Within a mean-field microkinetic model on r2SCAN+rVV10//rev-vdW-DF2 (worse than guessing on published processes), the EBCHDRu/HCHO thermal ALD process for Ru on Ru(0001) (doses: 10 Pa for 2 s then 100 Pa for 10 s, with 5 s purges, PhEt: ethylbenzene, chd: 1,3-cyclohexadiene) (remark: this model missed its lab check; the model has no sink for the precursor's carbon, so any that stays limits growth; no growth of Ru, with solid C favoured; that may be false, as this functional puts deposition too far uphill) is found to have a net Ru growth per cycle at 400 °C of 0.047 atoms/nm².